Computed values

| Formula | System | Functional | Remark | Result |
|---|---|---|---|---|
| amorphous InGaZnO_x (In/Ga/Zn molar ratio 4/1/1) | O atom (bonded to 3 In and 1 Zn; 2.81 Å from the defect) at an O vacancy (charge +2; the missing O was bonded to 2 In and 1 Ga; nearest metals Ga at 2.2 Å, In at 2.3 Å, In at 2.4 Å, Zn at 3.0 Å and In at 3.0 Å) | HSE06 on r²SCAN geometries | such values missed their lab check; a learned potential made the glass; includes a lasting rearrangement of the glass | NQCC C_Q for ¹⁷O -2.28 MHz |
| amorphous indium-zinc oxide (1:2 In:Zn) | O atom (bonded to 2 In and 2 Zn; 2.83 Å from the defect) at an O vacancy holding one H (charge +1; as H on metal; the missing O was bonded to 2 In and 1 Zn; nearest metals Zn at 1.8 Å, In at 2.0 Å, In at 2.3 Å, In at 3.2 Å and Zn at 3.5 Å) | DFT (r2SCAN) | such values missed their lab check; a learned potential made the glass | NQCC C_Q for ¹⁷O 3.30 MHz; quadrupole asymmetry parameter η 0.42 |
| amorphous gallium-zinc oxide (5:1 Ga:Zn) | O atom (bonded to 3 Ga at 1.83 to 1.95 Å) (the 2nd highest in coupling of 3 such), pristine, quenched model 4 | r²SCAN with semicore states | such values missed their lab check; a learned potential made the glass | NQCC C_Q for ¹⁷O 5.28 MHz |
| amorphous gallium-zinc oxide (2:1 Ga:Zn) | O atom (bonded to 2 Ga and 1 Zn; 2.87 Å from the defect) at an O vacancy (charge +2; the missing O was bonded to 2 Ga and 1 Zn; nearest metals Zn at 2.4 Å, Ga at 2.5 Å, Ga at 2.8 Å, Ga at 2.9 Å and Zn at 3.3 Å) | LAK on r²SCAN geometries | such values missed their lab check; a learned potential made the glass | NQCC C_Q for ¹⁷O 5.37 MHz |
| amorphous gallium-zinc oxide (1:1 Ga:Zn) | O atom (bonded to 2 Ga and 1 Zn; 3.81 Å from the defect) at interstitial H (charge +1; as a hydroxyl; nearest metals Zn at 2.4 Å, Zn at 2.5 Å, Zn at 2.5 Å, Ga at 3.0 Å and Zn at 3.0 Å) | LAK on r²SCAN geometries | such values missed their lab check; a learned potential made the glass | NQCC C_Q for ¹⁷O 4.68 MHz |
| amorphous indium-zinc oxide (1:3 In:Zn) | O atom (bonded to 1 In and 3 Zn at 1.95 to 2.48 Å), pristine, quenched model 7 | r²SCAN with semicore states | such values missed their lab check; a learned potential made the glass | NQCC C_Q for ¹⁷O 4.25 MHz |
| amorphous InGaZnO_x (In/Ga/Zn molar ratio 1/1/4) | O atom (of a hydroxyl; neighbours Zn at 2.05 Å (which has 4 O), Zn at 2.08 Å (4 O), In at 2.48 Å (5 O); H at 0.968 Å; 0.97 Å from the defect) at an O vacancy holding two H (charge +2; as one H on metal and a hydroxyl; the missing O was bonded to 1 In, 1 Ga and 2 Zn; nearest metals Ga at 1.9 Å, Zn at 2.0 Å, In at 2.6 Å, Ga at 3.3 Å and Zn at 3.5 Å) | HSE06 on r²SCAN geometries | such values missed their lab check; a learned potential made the glass; the structure isn't a minimum in HSE06 | NQCC C_Q for ¹⁷O -6.57 MHz; quadrupole asymmetry parameter η 0.66 |
| amorphous InGaZnO_x (In/Ga/Zn molar ratio 3/1/2) | O atom (bonded to 2 In and 1 Ga; 3.43 Å from the defect) at an O vacancy holding one H (charge -1; as H on metal; the missing O was bonded to 1 In and 3 Zn; nearest metals Zn at 1.7 Å, Zn at 1.9 Å, In at 2.0 Å, Zn at 2.1 Å and Zn at 3.3 Å) | LAK on r²SCAN geometries | such values missed their lab check; a learned potential made the glass; it may ionize in a larger cell; metals trap two of the electrons, and in HSE06 such forms are almost never as stable as charge +1 | NQCC C_Q for ¹⁷O 4.15 MHz |
| amorphous InGaZnO_x (In/Ga/Zn molar ratio 3/2/1) | O atom (bonded to 2 In and 1 Zn; 3.62 Å from the defect) at interstitial H (charge -1; as H on metal; nearest metals In at 1.8 Å, In at 2.2 Å, Ga at 3.0 Å, Zn at 3.6 Å and In at 3.7 Å) | LAK on r²SCAN geometries | such values missed their lab check; a learned potential made the glass; usually not the lowest form at this charge; includes a lasting rearrangement of the glass | NQCC C_Q for ¹⁷O 3.50 MHz |
| amorphous In-Ga-Zn oxide (In:Ga:Zn = 2:1:2) | O atom (bonded to 1 Ga and 2 Zn at 1.80 to 1.98 Å), defect-free, quenched sample 6 | LAK on r²SCAN geometries | such values missed their lab check; a learned potential made the glass | NQCC C_Q for ¹⁷O 4.79 MHz |
| amorphous indium-gallium oxide (1:5 In:Ga) | O atom (bonded to 1 In and 2 Ga; to 2 In and 2 Ga without the defect; 3.22 Å from the defect) at an O vacancy (charge +2; the missing O was bonded to 3 Ga; nearest metals Ga at 2.1 Å, Ga at 2.5 Å, Ga at 2.8 Å, Ga at 3.1 Å and Ga at 3.2 Å) | DFT (r2SCAN) | such values missed their lab check; a learned potential made the glass | NQCC C_Q for ¹⁷O 4.68 MHz; quadrupole asymmetry parameter η 0.57 |
| amorphous indium-zinc oxide (1:1 In:Zn) | O atom (neighbours In at 2.02 Å (which has 5 O), In at 2.05 Å (5 O), Zn at 2.09 Å (5 O), Zn at 2.33 Å (5 O); 2.54 Å from the defect) at an O vacancy (charge +2; the missing O was bonded to 3 In and 1 Zn; nearest metals Zn at 1.8 Å, In at 2.5 Å, In at 2.7 Å, In at 2.7 Å and Zn at 3.0 Å) | LAK on r²SCAN geometries | such values missed their lab check; a learned potential made the glass; includes a lasting rearrangement of the glass | NQCC C_Q for ¹⁷O 2.46 MHz; quadrupole asymmetry parameter η 0.71 |
| amorphous In-Zn oxide (In:Zn = 2:1) | O atom (bonded to 4 In; 3.43 Å from the defect) at an O vacancy (charge 0; the missing O was bonded to 4 In; nearest metals In at 1.7 Å, In at 2.4 Å, In at 2.5 Å, In at 2.8 Å and Zn at 3.7 Å) | HSE06 on r²SCAN geometries | such values missed their lab check; a learned potential made the glass; includes a lasting rearrangement of the glass | NQCC C_Q for ¹⁷O -2.86 MHz |
| amorphous InGaZnO_x (In/Ga/Zn molar ratio 10/1/1) | O atom (bonded to 4 In; 3.76 Å from the defect) at interstitial H (charge +1; as a hydroxyl; nearest metals In at 2.7 Å, In at 2.7 Å, In at 2.9 Å, Zn at 3.1 Å and In at 3.1 Å) | DFT (r2SCAN) | such values missed their lab check; a learned potential made the glass | NQCC C_Q for ¹⁷O 1.86 MHz; quadrupole asymmetry parameter η 0.47 |
| amorphous InGaZnO4 | O atom (bonded to 1 In and 2 Ga; 3.76 Å from the defect) at an O vacancy with one H 2.7 Å away (charge -1; as H on metal; the missing O was bonded to 1 In and 2 Zn; the metals nearest to the vacant site are Zn at 1.2 Å, Zn at 1.8 Å, In at 2.3 Å, Ga at 2.9 Å and Ga at 2.9 Å) | LAK on r²SCAN geometries | such values missed their lab check; a learned potential made the glass; metals trap two of the electrons, and in HSE06 such forms are almost never as stable as charge +1 | NQCC C_Q for ¹⁷O 4.22 MHz |
| amorphous InGaZnO_x (In/Ga/Zn molar ratio 2/1/3) | O atom (bonded to 3 In and 1 Zn; 3.48 Å from the defect) at interstitial H (charge +1; as a hydroxyl; nearest metals Zn at 2.4 Å, In at 2.5 Å, Zn at 2.7 Å, In at 2.7 Å and Ga at 3.0 Å) | DFT (r2SCAN) | such values missed their lab check; a learned potential made the glass; includes a lasting rearrangement of the glass | NQCC C_Q for ¹⁷O 3.42 MHz; quadrupole asymmetry parameter η 0.41 |